DFT results

formula & space group & case & experiment & theory & remark & result \\
\hline
Sc$_{6}$Ge$_{2}$PS$_{3}$ & No. 2 & O at the S position (site 1 of 2), 1 in 9 & - & PBEsol & - & ΔE$_{sub}$ -0.64 eV \\
PdP$_{2}$S$_{6}$ & No. 5 & sheet, 3 layers & - & rev-vdW-DF2 & - & VBM depth below vacuum 6.28 eV \\
wurtz-stannite Ag$_{2}$ZnSiS$_{4}$ & - & B at the Si position, 1 in 4 & - & r2SCAN+D3(BJ)-ATM & - & ΔE$_{sub}$ 1.76 eV \\
L10 FeNi & - & - & Fe0.5Ni0.5 (alloy, Fm-3m): saturation moment per atom = 1.56 μB (single crystal, 300 K, disordered, volume magnetization) & PBEsol & - & net magnetic moment μ 1.58 μ_B/atom \\
MoCo$_{2}$Ni(100) & No. 119 & 7.1 Å film & - & r2SCAN & - & surface formation energy 2.83 J/m² \\
K$_{2}$N$_{2}$F(010) & No. 12 & 3.8 Å film & - & r2SCAN & - & surface formation energy 0.31 J/m² \\
CsMg$_{2}$Zn$_{2}$As$_{3}$ & No. 115 & neutral interstitial Ar atom, 32-atom cell, from the pure elements & - & r2SCAN+D3(BJ) & - & defect formation enthalpy ΔH$_{f}$ 2.66 eV \\
CaIn$_{2}$Ga$_{2}$ & No. 139 & neutral Ca self-interstitial, 25-atom cell, from the pure elements & - & LDA & doubtful: it includes the strain energy of another functional's geometry & defect formation enthalpy ΔH$_{f}$ 0.22 eV \\
MgLaPd$_{2}$Ge$_{2}$ & - & (10-10) film, about 8 Å thick (on the ordered crystal's own axes), with Ag for the outermost Pd & - & PBEsol & - & workfunction 4.40 eV \\
Co3Cu4 & I4mm & - & - & PET-OMat-S (machine-learned potential) & - & Voigt–Reuss–Hill shear modulus 62.36 GPa; Young's modulus (Voigt–Reuss–Hill average) 165.7 GPa; elastic tensor component C$_{11}$ 272.9 GPa; elastic tensor component C$_{12}$ 77.08 GPa; elastic tensor component C$_{13}$ 138.2 GPa; elastic tensor component C$_{33}$ 199.3 GPa \\
RaAs$_{2}$O$_{6}$(10$\bar{1}$1) & No. 162 & 10.4 Å film & - & r2SCAN & - & calculated bandgap 3.59 eV \\
TaNb$_{6}$Mo$_{2}$(100) & No. 12 & 9.7 Å film & - & WC & - & workfunction 3.46 eV \\
KAg$_{2}$VO$_{4}$ & No. 121 & - & - & PBEsol & - & volume 14.8 Å³/atom \\
ScAlN$_{2}$ & No. 156 & In at the Al position (site 1 of 2), 1 in 8 & - & PBEsol & - & calculated max. energy gap near E$_{F}$ 3.095 eV; calculated HOMO-LUMO energy gap ΔE$_{HL}$ 3.095 eV \\
CoPt(110) & No. 129 & 7.6 Å film & - & PBEsol & - & average DOS within approximately ±0.2 eV of the Fermi level 1.138 states/eV per atom; spin polarization ratio near the Fermi energy -45.43 %; maximum spin magnetic moment on a single atom 1.950 μ_B \\
BaZnIn$_{3}$(100) & No. 107 & 9.4 Å film & - & SCAN+rVV10 & doubtful: it includes the strain energy of another functional's geometry & surface formation energy 0.82 J/m² \\